Simulation summary

* Nb3Fe3B (space group Fd-3m): r²SCAN magnetization M 0.85 Bohr magnetons per atom
* MgBeSe₂ (space group Pna2₁): r2SCAN+rVV10 magnetization M 0.00 Bohr magnetons per atom
* Ti₂OsO₆ (space group Pmn2₁): r2SCAN+U magnetization M 0.00 Bohr magnetons per atom
* BiInNbTe5 (space group P1): r2SCAN+rVV10 (remark: the magnetic order is undecided) magnetization M 0.04 Bohr magnetons per atom
* Be₄BP (space group Pnma): r²SCAN magnetization M 0.00 Bohr magnetons per atom
* IrS₂ (space group Fd3̄m): r2SCAN+rVV10 magnetization M 0.00 Bohr magnetons per atom
* CdTh₅Se₄ (space group C2/m): r2SCAN+rVV10 magnetization M 0.00 Bohr magnetons per atom
* La₂V₅Sb₃ (space group Cmcm): r2SCAN+rVV10 (remark: the magnetic order is undecided) magnetization M 0.00 Bohr magnetons per atom
* Ni₂IrO₅ (space group P1̄): r2SCAN+U magnetization M 0.28 Bohr magnetons per atom
* NbAsO₃ (space group C2/c): r2SCAN+rVV10 magnetization M 0.00 Bohr magnetons per atom
* zinc-blende AlP: PBEsol magnetization M 0.00 Bohr magnetons per atom
* TiGe2O4 (space group P42/mbc): r2SCAN+U magnetization M 0.00 Bohr magnetons per atom